Relaxed structures from a DFT study of Cr at the coincidence interface of Ru(0001) with β-Si3N4(0001)

They can include metastable forms and reference structures, such as a clean host or a free molecule. Learned potentials proposed many of the starting structures, and made any amorphous part.

A periodic cell (CrN96Ru149Si72, net moment 0.1 μB), relaxed in r2SCAN with the first 67 atoms held:
318
Lattice="13.5215 0 0 -6.7608 11.71 0 0 0 24.551" pbc="T T T"
Ru 2.24 0.791 0.638
Ru 4.955 5.45 0.638
Ru -3.128 5.488 0.618
Ru -0.438 5.472 0.638
Ru 6.314 7.772 0.618
Ru -3.189 10.163 0.618
Ru 4.944 0.763 0.735
Ru -0.457 0.888 0.662
Ru -1.814 3.144 0.735
Ru 6.22 3.066 0.662
Ru 9.002 3.11 0.68
Ru 7.588 5.405 0.707
Ru -1.715 7.775 0.707
Ru 0.995 7.759 0.662
Ru 3.627 7.806 0.735
Ru -0.434 10.147 0.68
Ru -5.877 10.243 0.707
Ru 4.95 10.166 0.68
Ru 7.614 0.785 0.839
Ru 10.392 0.82 0.839
Ru 3.578 3.05 0.823
Ru 0.849 3.183 0.823
Ru 2.329 5.48 0.823
Ru -4.508 7.808 0.788
Ru 2.273 10.108 0.839
N 11.282 1.07 21.818
N 2.063 1.39 21.819
N 6.953 1.432 21.818
N 4.525 4.998 21.819
N 0.169 5.326 21.819
N 8.827 5.316 21.804
N -2.257 8.893 21.804
N 2.044 9.211 21.818
N 6.948 9.215 21.804
Si 9.543 3.704 21.879
Si -1.563 5.524 21.944
Si 5.563 6.399 21.944
Si 5.194 9.401 21.879
Si -1.219 10.318 21.879
Si -4.003 11.5 21.944
N 4.497 0.027 22.009
Si 5.221 1.648 21.953
Si -1.186 2.462 21.953
N -2.228 3.9 22.009
Si 2.723 7.603 21.953
N 4.488 7.787 22.009
N 9.013 0.001 23.216
Si 10.805 0.17 23.215
Si 7.971 1.469 23.215
N 8.974 2.833 23.203
N 2.252 3.904 23.213
Si 8.375 6.158 23.232
N -4.508 7.808 23.184
Si -2.761 8.08 23.232
Si 7.904 9.185 23.232
Si 1.502 10.075 23.215
N -0.181 10.261 23.203
N 4.724 10.329 23.203
Si 1.597 2.174 23.281
Si 4.079 4.202 23.281
Si 1.082 5.337 23.281
N -0.166 2.264 23.372
N 4.882 2.631 23.372
N -2.109 6.414 23.38
N 6.606 6.427 23.38
N 2.041 6.818 23.372
N -4.501 10.583 23.38
Ru 10.341 3.921 2.738
Ru 4.987 8.602 2.74
Ru -1.804 10.9 2.737
Ru 0.916 1.542 2.78
Ru 3.596 1.508 2.807
Ru 6.29 1.57 2.788
Ru 11.736 1.578 2.789
Ru -0.493 3.939 2.808
Ru 2.254 3.905 2.82
Ru 4.968 3.926 2.78
Ru 7.651 3.89 2.763
Ru -1.826 6.236 2.844
Ru 0.879 6.245 2.78
Ru 9.011 6.203 2.761
Ru 3.658 6.266 2.811
Ru 6.314 6.272 2.842
Ru -3.116 8.609 2.757
Ru -0.432 8.588 2.764
Ru 2.259 8.568 2.787
Ru 7.624 8.612 2.761
Ru -4.487 10.918 2.845
Ru 6.301 10.945 2.767
Ru 8.995 1.583 2.864
Ru 0.895 10.903 2.864
Ru 3.634 10.94 2.863
Ru 2.25 0.778 4.911
Ru 4.96 0.772 4.935
Ru 7.646 0.779 4.934
Ru 10.369 0.794 4.934
Ru 13.068 0.781 4.928
Ru 0.887 3.116 4.926
Ru 3.616 3.115 4.928
Ru 6.309 3.122 4.927
Ru 9.014 3.143 4.925
Ru 11.707 3.122 4.936
Ru -0.454 5.469 4.91
Ru 2.253 5.479 4.927
Ru 4.963 5.466 4.909
Ru 7.664 5.46 4.906
Ru 10.355 5.454 4.923
Ru -1.801 7.816 4.904
Ru 0.901 7.806 4.927
Ru 3.611 7.816 4.935
Ru 6.303 7.816 4.934
Ru 9.011 7.806 4.905
Ru -3.145 10.145 4.923
Ru -0.472 10.141 4.924
Ru 2.261 10.135 4.932
Ru 4.974 10.134 4.924
Ru 7.648 10.147 4.904
Ru 2.255 3.906 7.045
Ru 9.018 6.263 7.049
Ru -3.172 8.585 7.048
Ru 11.738 1.549 7.092
Ru 0.901 1.567 7.093
Ru 3.61 1.582 7.095
Ru 6.314 1.584 7.091
Ru 9.022 1.564 7.09
Ru -0.435 3.891 7.095
Ru 4.956 3.9 7.093
Ru 7.67 3.902 7.072
Ru 10.375 3.887 7.073
Ru 0.908 6.245 7.09
Ru 3.591 6.241 7.093
Ru -1.799 6.255 7.08
Ru 6.319 6.26 7.1
Ru -0.452 8.597 7.067
Ru 2.236 8.583 7.091
Ru 4.959 8.584 7.096
Ru 7.658 8.566 7.067
Ru -4.515 10.925 7.086
Ru -1.796 10.944 7.071
Ru 0.9 10.934 7.086
Ru 3.605 10.924 7.094
Ru 6.304 10.921 7.072
Ru 10.352 5.467 9.149
Ru -3.154 10.134 9.149
Ru -0.427 0.744 9.249
Ru 2.25 0.807 9.161
Ru 7.664 0.795 9.216
Ru 10.376 0.773 9.218
Ru 4.964 0.853 9.211
Ru -1.744 3.081 9.212
Ru 9.02 3.111 9.211
Ru 6.327 3.16 9.244
Ru -0.428 5.456 9.162
Ru 4.942 5.464 9.158
Ru 7.724 5.466 9.151
Ru 0.858 7.805 9.246
Ru 3.546 7.775 9.205
Cr 6.315 7.816 9.178
Ru 9.003 7.799 9.232
Ru -1.827 7.865 9.152
Ru 2.236 10.145 9.214
Ru 4.954 10.147 9.213
Ru 7.607 10.081 9.159
Ru -0.445 10.157 9.209
Ru 0.902 3.091 9.264
Ru 3.633 3.138 9.264
Ru 2.225 5.483 9.264
Ru -1.838 6.278 11.109
Ru 6.362 6.285 11.09
Ru -4.519 10.881 11.106
Ru 10.5 3.911 11.221
Ru 4.903 8.481 11.196
Ru -1.874 11.037 11.218
Ru 11.726 1.419 11.288
Ru 9.04 1.512 11.265
Ru 6.429 1.641 11.286
Ru 2.254 3.905 11.261
Ru 4.976 3.988 11.348
Ru 7.693 3.998 11.321
Ru 9.041 6.189 11.309
Ru -3.118 8.64 11.305
Ru -0.551 8.569 11.326
Ru 7.592 8.586 11.299
Ru 2.126 8.655 11.284
Ru 3.541 10.937 11.266
Ru 6.387 10.851 11.328
Ru 0.932 10.978 11.264
Ru 0.972 1.51 11.357
Ru 3.57 1.657 11.382
Ru -0.344 3.901 11.384
Ru 0.826 6.22 11.357
Ru 3.561 6.167 11.368
N 2.103 1.392 13.22
N 4.526 5.031 13.217
N 0.153 5.297 13.22
N 8.667 5.291 13.226
N -2.15 8.768 13.223
N 7.002 9.364 13.221
N 11.314 1.214 13.323
N 6.819 1.386 13.321
Si 5.109 1.55 13.33
Si -1.21 2.612 13.328
Si 9.377 3.729 13.31
Si -1.582 5.591 13.282
Si 5.64 6.393 13.275
Si 2.87 7.56 13.324
N 2.167 9.127 13.319
Si 5.294 9.533 13.307
Si -1.152 10.165 13.31
Si -4.049 11.45 13.279
N 11.14 3.979 13.357
N 4.638 7.881 13.352
N -2.253 11.564 13.357
N 2.259 3.909 14.513
N 9.016 0.005 14.551
Si 10.768 0.258 14.626
Si 7.919 1.393 14.626
Si 1.573 2.3 14.617
Si 3.997 4.12 14.613
Si 1.206 5.306 14.615
Si 8.282 6.21 14.64
N -4.506 7.811 14.576
Si -2.752 7.974 14.638
Si 7.994 9.246 14.635
Si 1.602 10.071 14.625
N -0.173 2.523 14.723
N 4.67 2.494 14.723
N 8.934 2.834 14.707
N -2.043 6.394 14.744
N 6.56 6.388 14.743
N 2.271 6.706 14.718
N -0.155 10.228 14.706
N 4.745 10.367 14.705
N -4.514 10.651 14.742
N 4.519 0.004 16.109
N 11.271 1.059 16.114
N 2.024 1.435 16.095
N 6.973 1.427 16.113
Si 5.223 1.626 16.142
Si -1.203 2.476 16.141
Si 9.5 3.714 16.117
N 11.266 3.896 16.11
N 4.513 4.943 16.094
N 0.231 5.344 16.094
N 8.784 5.332 16.091
Si -1.532 5.511 16.142
Si 5.539 6.385 16.141
Si 2.746 7.618 16.14
N 4.502 7.818 16.11
N -2.244 8.848 16.09
N 2.042 9.233 16.113
N 6.985 9.249 16.089
Si 5.226 9.438 16.116
Si -1.201 10.277 16.116
Si -4.003 11.534 16.141
N 9.015 0.003 17.529
Si 10.773 0.196 17.538
Si 7.969 1.428 17.538
Si 1.54 2.29 17.537
N 2.255 3.906 17.518
Si 4.012 4.096 17.535
Si 1.213 5.333 17.536
Si 8.297 6.194 17.528
N -4.506 7.809 17.518
Si -2.748 7.996 17.527
Si 7.974 9.239 17.526
Si 1.543 10.094 17.538
N -0.219 2.462 17.581
N 4.742 2.486 17.58
N 8.997 2.869 17.553
N -2.014 6.383 17.576
N 6.534 6.364 17.576
N 2.24 6.771 17.579
N -0.219 10.264 17.553
N 4.745 10.295 17.553
N -4.519 10.681 17.576
N 4.505 0.004 19.028
N 11.287 1.037 18.981
N 2.018 1.425 18.982
N 6.981 1.453 18.98
Si 5.221 1.622 19.026
Si -1.207 2.478 19.026
Si 9.513 3.717 18.989
N -2.251 3.906 19.028
N 4.52 4.941 18.981
N 8.776 5.327 18.967
N 0.223 5.351 18.981
Si -1.537 5.522 19.021
Si 5.549 6.38 19.021
Si 2.748 7.617 19.025
N 4.507 7.806 19.028
N -2.239 8.844 18.966
N 2.014 9.226 18.98
N 6.984 9.256 18.966
Si 5.221 9.423 18.988
Si -1.212 10.287 18.988
Si -4.012 11.525 19.021
N 9.014 0.002 20.439
Si 10.777 0.182 20.407
Si 7.976 1.438 20.407
Si 1.539 2.287 20.418
N 9.018 2.868 20.419
N 2.253 3.905 20.441
Si 4.011 4.096 20.417
Si 1.209 5.333 20.417
Si 8.297 6.196 20.397
N -4.508 7.808 20.417
Si -2.753 7.994 20.396
Si 7.975 9.236 20.396
Si 1.528 10.094 20.408
N -0.231 10.282 20.419
N 4.733 10.275 20.419
N -0.216 2.463 20.47
N 4.736 2.487 20.47
N -2.029 6.383 20.466
N 6.54 6.375 20.466
N 2.24 6.764 20.469
N -4.513 10.668 20.465

A periodic cell (CrN96Ru149Si72, net moment 0.4 μB), relaxed in r2SCAN with the first 67 atoms held:
318
Lattice="13.5215 0 0 -6.7608 11.71 0 0 0 24.551" pbc="T T T"
Ru 2.24 0.791 0.638
Ru 4.955 5.45 0.638
Ru -3.128 5.488 0.618
Ru -0.438 5.472 0.638
Ru 6.314 7.772 0.618
Ru -3.189 10.163 0.618
Ru 4.944 0.763 0.735
Ru -0.457 0.888 0.662
Ru -1.814 3.144 0.735
Ru 6.22 3.066 0.662
Ru 9.002 3.11 0.68
Ru 7.588 5.405 0.707
Ru -1.715 7.775 0.707
Ru 0.995 7.759 0.662
Ru 3.627 7.806 0.735
Ru -0.434 10.147 0.68
Ru -5.877 10.243 0.707
Ru 4.95 10.166 0.68
Ru 7.614 0.785 0.839
Ru 10.392 0.82 0.839
Ru 3.578 3.05 0.823
Ru 0.849 3.183 0.823
Ru 2.329 5.48 0.823
Ru -4.508 7.808 0.788
Ru 2.273 10.108 0.839
N 11.282 1.07 21.818
N 2.063 1.39 21.819
N 6.953 1.432 21.818
N 4.525 4.998 21.819
N 0.169 5.326 21.819
N 8.827 5.316 21.804
N -2.257 8.893 21.804
N 2.044 9.211 21.818
N 6.948 9.215 21.804
Si 9.543 3.704 21.879
Si -1.563 5.524 21.944
Si 5.563 6.399 21.944
Si 5.194 9.401 21.879
Si -1.219 10.318 21.879
Si -4.003 11.5 21.944
N 4.497 0.027 22.009
Si 5.221 1.648 21.953
Si -1.186 2.462 21.953
N -2.228 3.9 22.009
Si 2.723 7.603 21.953
N 4.488 7.787 22.009
N 9.013 0.001 23.216
Si 10.805 0.17 23.215
Si 7.971 1.469 23.215
N 8.974 2.833 23.203
N 2.252 3.904 23.213
Si 8.375 6.158 23.232
N -4.508 7.808 23.184
Si -2.761 8.08 23.232
Si 7.904 9.185 23.232
Si 1.502 10.075 23.215
N -0.181 10.261 23.203
N 4.724 10.329 23.203
Si 1.597 2.174 23.281
Si 4.079 4.202 23.281
Si 1.082 5.337 23.281
N -0.166 2.264 23.372
N 4.882 2.631 23.372
N -2.109 6.414 23.38
N 6.606 6.427 23.38
N 2.041 6.818 23.372
N -4.501 10.583 23.38
Ru 10.341 3.921 2.738
Ru 4.986 8.602 2.737
Ru -1.804 10.902 2.74
Ru 0.918 1.541 2.782
Ru 3.593 1.507 2.808
Ru 6.29 1.57 2.788
Ru 11.735 1.579 2.788
Ru -0.493 3.94 2.808
Ru 2.255 3.905 2.823
Ru 4.969 3.926 2.78
Ru 7.65 3.891 2.763
Ru -1.825 6.236 2.845
Ru 0.879 6.245 2.78
Ru 9.012 6.203 2.758
Ru 3.657 6.265 2.81
Ru 6.313 6.27 2.843
Ru -3.115 8.607 2.757
Ru -0.431 8.588 2.764
Ru 2.259 8.568 2.787
Ru 7.625 8.613 2.757
Ru -4.486 10.919 2.846
Ru 6.302 10.947 2.768
Ru 8.995 1.583 2.865
Ru 0.896 10.903 2.864
Ru 3.634 10.941 2.864
Ru -0.453 0.783 4.925
Ru 2.251 0.777 4.926
Ru 4.96 0.771 4.935
Ru 7.646 0.78 4.934
Ru 10.37 0.795 4.934
Ru 0.889 3.117 4.922
Ru 3.614 3.115 4.925
Ru 6.309 3.12 4.927
Ru 9.015 3.144 4.924
Ru 11.708 3.121 4.935
Ru -0.453 5.469 4.911
Ru 2.253 5.478 4.93
Ru 4.962 5.464 4.912
Ru 7.665 5.457 4.906
Ru 10.356 5.454 4.923
Ru -4.508 7.808 4.905
Ru -1.8 7.815 4.904
Ru 0.903 7.806 4.928
Ru 3.609 7.816 4.936
Ru 6.304 7.818 4.923
Ru -3.141 10.146 4.917
Ru -0.471 10.143 4.926
Ru 2.262 10.137 4.934
Ru 4.974 10.136 4.925
Ru 7.65 10.15 4.903
Ru 9.021 6.265 7.046
Ru -3.169 8.585 7.047
Ru 7.676 8.578 7.048
Ru 0.917 1.559 7.107
Ru 3.594 1.576 7.111
Ru 6.314 1.585 7.094
Ru 9.022 1.564 7.09
Ru 11.74 1.552 7.093
Ru -0.434 3.89 7.097
Ru 2.256 3.901 7.053
Ru 4.955 3.899 7.092
Ru 7.671 3.902 7.068
Ru 10.377 3.887 7.072
Ru 0.908 6.247 7.091
Ru 3.589 6.241 7.095
Ru 6.317 6.242 7.082
Ru -1.799 6.255 7.082
Ru -0.451 8.597 7.068
Ru 2.236 8.582 7.091
Ru 4.943 8.59 7.075
Ru -4.514 10.943 7.097
Ru -1.796 10.949 7.075
Ru 0.9 10.935 7.086
Ru 3.605 10.927 7.09
Ru 6.307 10.928 7.069
Ru 10.352 5.469 9.149
Ru -3.15 10.143 9.145
Ru -0.418 0.741 9.244
Cr 2.241 0.796 9.187
Ru 4.951 0.845 9.211
Ru 7.667 0.795 9.215
Ru 10.374 0.772 9.218
Ru -1.743 3.082 9.211
Ru 9.018 3.113 9.212
Ru 6.329 3.162 9.246
Ru 4.939 5.45 9.163
Ru -0.428 5.457 9.162
Ru 7.727 5.456 9.154
Ru -4.508 7.807 9.232
Ru 0.861 7.806 9.248
Ru 3.54 7.778 9.212
Ru 6.321 7.815 9.15
Ru -1.827 7.865 9.153
Ru 2.24 10.145 9.218
Ru 7.622 10.106 9.154
Ru -0.445 10.159 9.21
Ru 4.948 10.154 9.213
Ru 0.915 3.086 9.262
Ru 3.628 3.142 9.265
Ru 2.223 5.481 9.266
Ru -1.84 6.279 11.111
Ru 6.362 6.265 11.111
Ru -4.513 10.899 11.092
Ru 10.501 3.912 11.22
Ru 4.899 8.472 11.22
Ru -1.874 11.036 11.218
Ru 11.729 1.422 11.283
Ru 0.983 1.503 11.334
Ru 9.04 1.512 11.268
Ru 6.431 1.644 11.284
Ru 2.255 3.903 11.262
Ru 7.689 4.002 11.332
Ru 9.044 6.193 11.309
Ru -3.118 8.635 11.305
Ru -0.549 8.569 11.325
Ru 7.601 8.589 11.306
Ru 2.129 8.655 11.289
Ru 3.546 10.938 11.266
Ru 6.39 10.857 11.329
Ru 0.933 10.98 11.265
Ru 3.549 1.637 11.356
Ru -0.346 3.898 11.38
Ru 4.978 3.99 11.356
Ru 0.823 6.22 11.356
Ru 3.548 6.162 11.38
N 2.1 1.396 13.217
N 4.509 5.033 13.222
N 0.152 5.296 13.221
N 8.666 5.289 13.225
N -2.154 8.774 13.226
N 7.009 9.377 13.221
N 11.313 1.212 13.319
N 6.824 1.379 13.32
Si 5.117 1.554 13.321
Si -1.215 2.613 13.326
Si 9.375 3.725 13.309
Si -1.582 5.59 13.283
Si 5.632 6.386 13.283
Si 2.869 7.556 13.33
N 2.159 9.12 13.322
Si 5.299 9.538 13.308
Si -1.154 10.168 13.311
Si -4.05 11.46 13.274
N 11.138 3.979 13.357
N 4.638 7.885 13.358
N -2.253 11.572 13.352
N 2.254 3.907 14.518
N 9.017 0.002 14.552
Si 10.768 0.258 14.626
Si 7.921 1.39 14.627
Si 1.569 2.297 14.614
Si 3.99 4.118 14.616
Si 1.203 5.304 14.618
Si 8.28 6.209 14.639
N -4.507 7.81 14.576
Si -2.753 7.975 14.638
Si 7.997 9.25 14.636
Si 1.6 10.069 14.627
N -0.177 2.522 14.72
N 4.672 2.495 14.716
N 8.935 2.832 14.707
N -2.044 6.394 14.744
N 6.557 6.385 14.745
N 2.27 6.704 14.724
N -0.156 10.229 14.707
N 4.747 10.368 14.706
N -4.51 10.653 14.739
N 4.518 0.005 16.108
N 11.27 1.059 16.113
N 2.023 1.434 16.094
N 6.973 1.427 16.113
Si 5.223 1.626 16.137
Si -1.204 2.476 16.14
Si 9.499 3.714 16.117
N 11.265 3.896 16.11
N 4.511 4.941 16.096
N 0.228 5.343 16.096
N 8.783 5.332 16.09
Si -1.534 5.511 16.143
Si 5.537 6.383 16.143
Si 2.745 7.617 16.142
N 4.501 7.818 16.11
N -2.245 8.848 16.091
N 2.041 9.232 16.114
N 6.986 9.25 16.088
Si 5.226 9.438 16.116
Si -1.202 10.277 16.117
Si -4.003 11.535 16.139
N 9.014 0.003 17.529
Si 10.772 0.196 17.537
Si 7.968 1.428 17.538
Si 1.539 2.29 17.536
N 2.254 3.906 17.52
Si 4.011 4.094 17.537
Si 1.211 5.333 17.537
Si 8.297 6.194 17.528
N -4.507 7.809 17.518
Si -2.749 7.996 17.528
Si 7.974 9.239 17.526
Si 1.543 10.094 17.538
N -0.22 2.462 17.58
N 4.741 2.486 17.578
N 8.996 2.869 17.553
N -2.015 6.383 17.577
N 6.533 6.364 17.577
N 2.24 6.77 17.581
N -0.22 10.264 17.554
N 4.745 10.295 17.553
N -4.518 10.681 17.574
N 4.505 0.004 19.027
N 11.287 1.037 18.98
N 2.017 1.425 18.981
N 6.981 1.453 18.98
Si 5.22 1.622 19.024
Si -1.208 2.477 19.025
Si 9.513 3.716 18.989
N -2.251 3.906 19.028
N 4.52 4.941 18.982
N 8.776 5.327 18.967
N 0.223 5.35 18.982
Si -1.538 5.521 19.022
Si 5.548 6.38 19.022
Si 2.747 7.617 19.026
N 4.506 7.806 19.028
N -2.24 8.843 18.967
N 2.013 9.226 18.981
N 6.984 9.256 18.965
Si 5.221 9.423 18.988
Si -1.213 10.287 18.989
Si -4.012 11.524 19.02
N 9.013 0.002 20.439
Si 10.777 0.182 20.407
Si 7.976 1.438 20.407
Si 1.539 2.287 20.417
N 9.018 2.868 20.419
N 2.253 3.905 20.441
Si 4.011 4.095 20.417
Si 1.209 5.332 20.418
Si 8.297 6.196 20.397
N -4.508 7.808 20.417
Si -2.753 7.994 20.397
Si 7.975 9.236 20.396
Si 1.528 10.094 20.408
N -0.231 10.282 20.419
N 4.733 10.275 20.419
N -0.217 2.463 20.47
N 4.736 2.487 20.469
N -2.03 6.383 20.466
N 6.54 6.375 20.466
N 2.24 6.764 20.47
N -4.513 10.668 20.465

A periodic cell (CrN96Ru149Si72, net moment 0.9 μB), relaxed in r2SCAN with the first 67 atoms held:
318
Lattice="13.5215 0 0 -6.7608 11.71 0 0 0 24.551" pbc="T T T"
Ru 2.24 0.791 0.638
Ru 4.955 5.45 0.638
Ru -3.128 5.488 0.618
Ru -0.438 5.472 0.638
Ru 6.314 7.772 0.618
Ru -3.189 10.163 0.618
Ru 4.944 0.763 0.735
Ru -0.457 0.888 0.662
Ru -1.814 3.144 0.735
Ru 6.22 3.066 0.662
Ru 9.002 3.11 0.68
Ru 7.588 5.405 0.707
Ru -1.715 7.775 0.707
Ru 0.995 7.759 0.662
Ru 3.627 7.806 0.735
Ru -0.434 10.147 0.68
Ru -5.877 10.243 0.707
Ru 4.95 10.166 0.68
Ru 7.614 0.785 0.839
Ru 10.392 0.82 0.839
Ru 3.578 3.05 0.823
Ru 0.849 3.183 0.823
Ru 2.329 5.48 0.823
Ru -4.508 7.808 0.788
Ru 2.273 10.108 0.839
N 11.282 1.07 21.818
N 2.063 1.39 21.819
N 6.953 1.432 21.818
N 4.525 4.998 21.819
N 0.169 5.326 21.819
N 8.827 5.316 21.804
N -2.257 8.893 21.804
N 2.044 9.211 21.818
N 6.948 9.215 21.804
Si 9.543 3.704 21.879
Si -1.563 5.524 21.944
Si 5.563 6.399 21.944
Si 5.194 9.401 21.879
Si -1.219 10.318 21.879
Si -4.003 11.5 21.944
N 4.497 0.027 22.009
Si 5.221 1.648 21.953
Si -1.186 2.462 21.953
N -2.228 3.9 22.009
Si 2.723 7.603 21.953
N 4.488 7.787 22.009
N 9.013 0.001 23.216
Si 10.805 0.17 23.215
Si 7.971 1.469 23.215
N 8.974 2.833 23.203
N 2.252 3.904 23.213
Si 8.375 6.158 23.232
N -4.508 7.808 23.184
Si -2.761 8.08 23.232
Si 7.904 9.185 23.232
Si 1.502 10.075 23.215
N -0.181 10.261 23.203
N 4.724 10.329 23.203
Si 1.597 2.174 23.281
Si 4.079 4.202 23.281
Si 1.082 5.337 23.281
N -0.166 2.264 23.372
N 4.882 2.631 23.372
N -2.109 6.414 23.38
N 6.606 6.427 23.38
N 2.041 6.818 23.372
N -4.501 10.583 23.38
Ru 10.34 3.92 2.738
Ru 4.985 8.603 2.738
Ru -1.804 10.9 2.737
Ru 0.916 1.542 2.779
Ru 3.596 1.509 2.808
Ru 6.29 1.569 2.789
Ru 11.734 1.577 2.795
Ru -0.492 3.94 2.807
Ru 2.253 3.905 2.821
Ru 4.968 3.925 2.781
Ru 7.651 3.89 2.764
Ru -1.825 6.235 2.844
Ru 0.878 6.245 2.78
Ru 9.012 6.202 2.758
Ru 3.657 6.265 2.809
Ru 6.313 6.27 2.844
Ru -3.116 8.608 2.758
Ru -0.431 8.588 2.764
Ru 2.259 8.567 2.787
Ru 7.625 8.613 2.758
Ru -4.488 10.917 2.844
Ru 6.301 10.946 2.765
Ru 8.994 1.583 2.864
Ru 0.895 10.902 2.864
Ru 3.634 10.939 2.862
Ru 2.25 0.777 4.912
Ru 4.96 0.772 4.936
Ru 7.645 0.779 4.936
Ru 10.369 0.794 4.935
Ru 13.066 0.783 4.927
Ru 0.886 3.115 4.934
Ru 3.616 3.115 4.93
Ru 6.309 3.119 4.929
Ru 9.015 3.142 4.928
Ru 11.707 3.121 4.935
Ru -0.453 5.47 4.911
Ru 2.252 5.478 4.929
Ru 4.962 5.463 4.913
Ru 7.665 5.457 4.908
Ru 10.355 5.454 4.922
Ru -4.509 7.807 4.904
Ru -1.801 7.814 4.904
Ru 0.902 7.806 4.927
Ru 3.608 7.816 4.936
Ru 6.303 7.819 4.924
Ru -3.144 10.146 4.923
Ru -0.471 10.14 4.926
Ru 2.26 10.134 4.934
Ru 4.973 10.135 4.931
Ru 7.65 10.147 4.907
Ru 9.02 6.262 7.047
Ru -3.171 8.584 7.046
Ru 7.673 8.575 7.049
Ru 11.735 1.547 7.106
Ru 0.9 1.568 7.088
Ru 3.61 1.582 7.097
Ru 6.314 1.582 7.094
Ru 9.02 1.565 7.089
Ru -0.435 3.89 7.09
Ru 2.253 3.904 7.05
Ru 4.955 3.899 7.093
Ru 7.673 3.9 7.073
Ru 10.373 3.886 7.073
Ru 0.908 6.244 7.091
Ru 3.588 6.239 7.096
Ru 6.317 6.241 7.083
Ru -1.802 6.253 7.083
Ru -0.453 8.595 7.068
Ru 2.234 8.58 7.092
Ru 4.942 8.591 7.078
Ru -4.514 10.928 7.085
Ru -1.794 10.944 7.073
Ru 0.899 10.933 7.09
Ru 3.607 10.921 7.082
Ru 6.302 10.925 7.069
Ru 2.247 0.802 9.164
Ru 7.665 0.792 9.218
Ru 10.383 0.767 9.225
Ru 4.963 0.852 9.214
Ru -1.744 3.074 9.209
Ru 9.024 3.108 9.22
Ru 4.939 5.449 9.165
Ru -0.428 5.453 9.163
Ru 7.728 5.455 9.155
Ru 10.351 5.468 9.15
Ru 0.858 7.8 9.247
Ru 3.537 7.773 9.213
Ru 6.32 7.813 9.152
Ru 9.013 7.806 9.233
Ru -1.829 7.864 9.153
Ru -3.153 10.132 9.15
Ru 2.239 10.142 9.217
Ru 7.62 10.098 9.155
Ru -0.445 10.154 9.212
Ru 4.947 10.156 9.222
Ru 13.075 0.754 9.259
Ru 0.893 3.085 9.271
Ru 3.635 3.138 9.267
Ru 6.327 3.159 9.251
Ru 2.223 5.48 9.267
Ru -1.84 6.275 11.111
Ru 6.362 6.261 11.111
Ru -4.516 10.878 11.111
Ru 10.504 3.898 11.22
Ru 4.899 8.47 11.221
Ru -1.874 11.036 11.22
Cr 11.697 1.368 11.333
Ru 9.043 1.524 11.268
Ru 6.431 1.639 11.289
Ru 2.251 3.897 11.262
Ru 7.699 3.997 11.331
Ru 9.042 6.193 11.309
Ru -3.116 8.637 11.31
Ru -0.553 8.562 11.329
Ru 2.124 8.644 11.288
Ru 7.602 8.588 11.312
Ru 3.548 10.914 11.274
Ru 6.383 10.854 11.332
Ru 0.931 10.973 11.265
Ru 0.973 1.506 11.358
Ru 3.57 1.655 11.386
Ru -0.352 3.879 11.386
Ru 4.972 3.99 11.356
Ru 0.822 6.213 11.361
Ru 3.548 6.158 11.383
N 2.104 1.39 13.226
N 4.512 5.033 13.224
N 0.153 5.294 13.225
N 8.673 5.285 13.225
N -2.142 8.769 13.225
N 7.013 9.369 13.225
N 11.34 1.203 13.265
N 6.819 1.387 13.323
Si 5.109 1.552 13.331
Si -1.186 2.624 13.329
Si 9.385 3.721 13.308
Si -1.582 5.587 13.284
Si 5.635 6.386 13.283
Si 2.873 7.558 13.329
N 2.17 9.127 13.319
Si 5.304 9.539 13.306
Si -1.145 10.168 13.31
Si -4.045 11.451 13.283
N 11.146 3.974 13.37
N 4.641 7.885 13.359
N -2.25 11.565 13.358
N 9.029 0.012 14.536
N 2.257 3.908 14.521
Si 10.784 0.273 14.606
Si 7.923 1.395 14.625
Si 1.576 2.297 14.623
Si 3.993 4.119 14.619
Si 1.206 5.306 14.619
Si 8.285 6.207 14.638
N -4.501 7.808 14.576
Si -2.747 7.974 14.638
Si 8.001 9.246 14.639
Si 1.611 10.076 14.623
N -0.17 2.52 14.732
N 4.671 2.496 14.725
N 8.943 2.831 14.708
N -2.041 6.393 14.745
N 6.562 6.385 14.745
N 2.271 6.707 14.723
N -0.147 10.233 14.707
N 4.755 10.377 14.7
N -4.507 10.65 14.746
N 4.523 0.005 16.111
N 11.275 1.064 16.103
N 2.028 1.434 16.1
N 6.977 1.428 16.112
Si 5.226 1.627 16.142
Si -1.2 2.481 16.146
Si 9.503 3.715 16.118
N 11.269 3.899 16.115
N 4.514 4.945 16.097
N 0.232 5.345 16.097
N 8.786 5.331 16.091
Si -1.53 5.513 16.145
Si 5.541 6.387 16.143
Si 2.748 7.62 16.141
N 4.504 7.822 16.108
N -2.239 8.849 16.09
N 2.048 9.238 16.112
N 6.988 9.25 16.089
Si 5.23 9.443 16.112
Si -1.195 10.278 16.116
Si -3.998 11.533 16.145
N 9.018 0.005 17.524
Si 10.775 0.2 17.53
Si 7.971 1.429 17.537
Si 1.543 2.291 17.54
N 2.257 3.907 17.521
Si 4.014 4.096 17.538
Si 1.215 5.335 17.538
Si 8.299 6.194 17.528
N -4.504 7.81 17.517
Si -2.746 7.997 17.527
Si 7.976 9.239 17.528
Si 1.547 10.096 17.537
N 4.749 10.299 17.549
N -0.216 2.463 17.584
N 4.745 2.487 17.581
N 9 2.87 17.554
N -2.012 6.385 17.578
N 6.536 6.365 17.578
N 2.242 6.773 17.579
N -0.215 10.265 17.554
N -4.515 10.681 17.578
N 4.507 0.005 19.028
N 11.288 1.038 18.977
N 2.019 1.425 18.984
N 6.983 1.453 18.98
Si 5.223 1.623 19.026
Si -1.206 2.478 19.027
Si 9.515 3.718 18.989
N -2.249 3.908 19.03
N 4.522 4.943 18.983
N 8.777 5.328 18.967
N 0.225 5.352 18.982
Si -1.536 5.523 19.022
Si 5.55 6.382 19.022
Si 2.749 7.619 19.026
N 4.508 7.808 19.027
N -2.237 8.845 18.967
N 2.016 9.228 18.98
N 6.986 9.257 18.966
Si 5.222 9.425 18.986
Si -1.21 10.287 18.989
Si -4.01 11.525 19.023
N 9.014 0.002 20.438
Si 10.778 0.183 20.405
Si 7.977 1.438 20.408
Si 1.539 2.288 20.419
N 9.019 2.868 20.419
N 2.253 3.905 20.441
Si 4.012 4.096 20.417
Si 1.209 5.333 20.418
Si 8.297 6.196 20.397
N -4.507 7.809 20.417
Si -2.752 7.994 20.396
Si 7.976 9.236 20.397
Si 1.529 10.095 20.408
N -0.23 10.282 20.42
N 4.734 10.276 20.418
N -0.216 2.463 20.471
N 4.737 2.487 20.47
N -2.029 6.383 20.466
N 6.54 6.375 20.467
N 2.24 6.765 20.469
N -4.512 10.668 20.466
